Simulation summary

At the r²SCAN level, orthorhombic C2CaCo (space group Amm2) shows an enthalpy of formation of -0.1 eV/atom. According to r²SCAN+U, MnZrSnO6 (space group P42nm) has an electron DOS effective mass of 1.2 mₑ, an electron effective density of states (Nc) at 300 K of 3.3e+19 per cm³, a spacing of the two lowest conduction bands in the spin channel of the CBM of 0.07 eV, a hole mass of 1.9 mₑ, a m_dh* of 1.8 mₑ and a valence-band effective DOS at 300 K of 6.2e+19 per cm³. At the r²SCAN level, NbW2 (space group I4/mmm) shows an absorptive part of the interband relative permittivity at 3 eV of 21 and an absorptive part of the interband relative permittivity at 5 eV of 24. According to r²SCAN, monoclinic Ba2Li3N4Nb (space group C2/c) has an EFG V_zz (Ba) of 10.8 ×10²¹ V/m², an EFG asymmetry parameter η at the Ba site of 0.70, a magnitude of e²qQ/h at the Ba site of 61.5 MHz, a highest Ba NQR frequency of 33.2 MHz, an EFG V_zz (Nb) of 1.42 ×10²¹ V/m² and an EFG asymmetry parameter η at the Nb site of 0.32. At the r²SCAN level, Sr5CaAg2 (space group Immm) shows an absorptive part of the interband relative permittivity at 0.5 eV of 64, an absorptive part of the interband relative permittivity at 0.75 eV of 44, an absorptive part of the interband relative permittivity at 1 eV of 28, an absorptive part of the interband relative permittivity at 1.25 eV of 17, an absorptive part of the interband relative permittivity at 1.5 eV of 10 and an absorptive part of the interband relative permittivity at 2 eV of 5.8. According to r²SCAN, tetragonal AuFeNNi2 (space group P4/mmm) has an EFG V_zz (N) of -0.76 ×10²¹ V/m², an EFG asymmetry parameter η at the N site of 0.00, a magnitude of e²qQ/h at the N site of 0.374 MHz and a highest N NQR frequency of 0.281 MHz. According to r²SCAN, cubic CIn2La6N (space group Fm-3m) (remark: metallic, and in good metals electrons carry most of the heat) has a Pugh's ratio B/G of 1.47, a longitudinal wave speed c_L of 4.37 km s⁻¹, a shear wave velocity of 2.61 km s⁻¹, an average sound velocity of 2.89 km s⁻¹, a θ_D of 282 K and a κ_min of 0.58 W/(m K). At the r²SCAN level, Ag3BiF6 (space group P21/c) shows an average Bader charge of Ag of 0.78 e, an average Bader charge of Bi of 2.22 e and an average Bader charge of F of -0.76 e. According to r²SCAN, PdRh5Te8 (space group F-43m) has an absorption cross section per unit volume of a small sphere in water from 400 to 700 nm of 15 μm²/μm³ and an absorption cross section per unit volume of a small sphere in water from 700 to 1350 nm of 6.7 μm²/μm³. At the r²SCAN+U level, triclinic Cr3O9Y (space group P1) shows an enthalpy of formation of -2.2 eV/atom. At the r²SCAN level, tetragonal Ni6PdV (space group P4/mmm) shows a ħω_p (intraband, unscreened) of 3.98 eV, a smallest eigenvalue of the unscreened plasma frequency tensor of 3.83 eV, a quasi-static Q_LSPR (−ε_1/ε_2) at 633 nm of 0.56, a solar energy absorption of an opaque layer of 28 %, a T_vis of a 10 nm film of 13 % and a bandwidth of hyperbolic dispersion of 0.00 eV. At the r²SCAN level, cubic Fe2TaTi (space group Fm-3m) shows a L* of 78, a CIE a* of 2, a CIELAB b* (+ yellow, − blue) of 0.00 and a C* value in CIELAB color space of 2. At the r²SCAN level, PtCu8Au2 (space group Immm) shows a reflectance at a wavelength of 450 nm of 56 %, a reflectance at a wavelength of 550 nm of 62 %, a reflectance at a wavelength of 633 nm of 66 % and a reflectance at a wavelength of 650 nm of 67 %. According to r²SCAN, hexagonal Al5La5Sn (space group P-6m2) has a per-atom electron population of the occupied La(5d) states of 2.3, a normalized first moment of the occupied La 5d projected density of states about E_F of -1.74 eV, a per-atom electron population of the occupied La(4f) states of 0.1, a normalized first moment of the occupied La 4f projected density of states about E_F of -1.18 eV, a per-atom electron population of the occupied Al(3p) states of 2.1 and a normalized first moment of the occupied Al 3p projected density of states about E_F of -2.62 eV. At the r²SCAN level, tetragonal InMgPt6 (space group P4/mmm) shows a density of states at the Fermi level of 0.78 per eV per atom. According to r²SCAN+U+rVV10, MnF6 (space group P-1) has a m_h* (20° from b*) of 3.4 mₑ, an effective mass of holes at 6° to the a-axis of 6.8 mₑ and a m_h* (4° from c*) of 9.3 mₑ. According to r²SCAN, La4Cu2Au5 (space group P2/m) has a ρλ along the worst axis of 21.2 ×10⁻¹⁶ Ω m². At the r²SCAN+U level, monoclinic vanadium(III) metaphosphate (VP3O9) (space group Cc) shows an electron effective mass m* of 22.00 mₑ. At the r²SCAN level, trigonal Hf2Rh3Zn (space group P-3m1) shows a L* of 69, a CIE a* of 4, a CIELAB b* (+ yellow, − blue) of 0.00 and a C* value in CIELAB color space of 4. At the HSE level, trigonal O9RhSr3Ti2 (space group P-3m1) shows a highest Rh on-site moment magnitude within atom-centered spheres of 0.56 μB. According to r²SCAN, MgHfIrPt (space group I-4m2) has a bulk modulus B_0 of 189 GPa. According to r²SCAN, LaNi2GaAs (space group P4/nmm) has a ħω_p (intraband, unscreened) of 4.17 eV, a smallest eigenvalue of the unscreened plasma frequency tensor of 3.39 eV, an energy of the lowest-lying plasmon of 14.48 eV, a quasi-static Q_LSPR (−ε_1/ε_2) at 633 nm of 0.00, a solar energy absorption of an opaque layer of 45 % and a T_vis of a 10 nm film of 36 %. At the r²SCAN+rVV10 shifted to the HSE06 gap level, trigonal CI2Y2 (space group P-3m1) shows a theoretical absorption onset relative to the band gap of 0.45 eV, an E_onset (direct absorption, α = 10/μm) of 1.63 eV, an optical absorption coefficient for vertical transitions at a wavelength of 589 nm of 16 per μm and an ideal solar cell efficiency for a 0.5 μm thick absorber with direct absorption only of 19.8 %. At the r²SCAN level, hexagonal Be2Hf (space group P6/mmm) shows a density of states at the Fermi level of 0.49 per eV per atom. According to r²SCAN+rVV10, Cu3TiTe3Se (space group R3m) has a stiffness coefficient c11 of 60.4 GPa, a stiffness coefficient c12 of 21.3 GPa, a stiffness coefficient c13 of 25.4 GPa, a stiffness coefficient c33 of 49.1 GPa, a stiffness coefficient c44 of 8.4 GPa and a stiffness coefficient c14 of 3.9 GPa. According to r²SCAN+rVV10 shifted to the HSE06 gap, tetragonal CsKLi2Te2 (space group P4mm) has a refractive index n (λ → ∞) of 2.12, an electronic contribution to the dielectric constant of 4.48, an optical constant n at 589 nm of 2.25, an optical birefringence (λ → ∞) of 0.006, a Δn(589 nm) of 0.009 and an Abbe number V_d of 11. According to r²SCAN, tetragonal Au4SrZn2 (space group I4/mmm) has a per-atom electron population of the occupied Au(5d) states of 9.8, a normalized first moment of the occupied Au 5d projected density of states about E_F of -4.71 eV, a per-atom electron population of the occupied Zn(3d) states of 10 and a normalized first moment of the occupied Zn 3d projected density of states about E_F of -7.62 eV. According to r²SCAN, orthorhombic Cu4F7Tl (space group Immm) has a first-neighbor distance r(Cu–F) of 1.91 angstrom and a first-neighbor distance r(Tl–F) of 2.87 angstrom. According to r²SCAN+rVV10, monoclinic Ag3Bi2Sr (space group C2/m) has an average interband ε₂ between 800 and 2500 nm of 19. According to r²SCAN, orthorhombic Au2CuMg8 (space group Immm) has a Fermi-level density of states g(E_F) in the presence of SOC of 0.30 per eV per atom. At the r²SCAN level, hexagonal Bi2Hf6Nb (space group P-62m) shows a Fermi-level density of states g(E_F) in the presence of SOC of 0.80 per eV per atom. At the r²SCAN+rVV10 level, monoclinic NiPt5Te12 (space group C2/m) shows a magnetic moment per atom of 0.0 μB/atom.